DFT results

[hybrid DFT (HSE06)] HfZrO4 (space group Pc), Y on Zr's site next to interstitial H, polar orthorhombic phase, Hf and Zr in alternate (001) planes, charge +1, spin 1/2, about C1 symmetry, nucleus: Zr with 7 O at 2.07 to 2.20 Å and 1 H at 2.43 Å, 3.2 Å from the atom with the most spin (remark: a lower, rearranged state exists; the isotropic part lacks core polarization): anisotropic component (A∥ − A_iso)/2 of the ⁹¹Zr hyperfine tensor = -0.18 MHz
[hybrid DFT (HSE06)] monoclinic O2Zr (space group P2_1/c), (Al_Zr–N_O) defect complex, charge +1, spin 1/2, on the O site with 3 Zr at a mean 2.09 Å, about C1 symmetry, nucleus: Zr with 6 O at 2.03 to 2.30 Å and 1 N at 2.24 Å, 2.24 Å from the atom with the most spin (remark: this charge is never the stable one; the isotropic part lacks core polarization): anisotropic component (A∥ − A_iso)/2 of the ⁹¹Zr hyperfine tensor = 0.62 MHz
[r2SCAN on HSE06 geometries] O4SiZr (space group I4_1/amd), V_Zr defect, charge -1, spin 1/2, about C1 symmetry, nucleus: Zr with 8 O at 1.98 to 2.38 Å, 2.38 Å from the atom with the most spin (remark: this charge is never the stable one; the state is in doubt; the isotropic part lacks core polarization; in a test radical the isotropic part was over 25% off the all-electron value): anisotropic component (A∥ − A_iso)/2 of the ⁹¹Zr hyperfine tensor = 0.39 MHz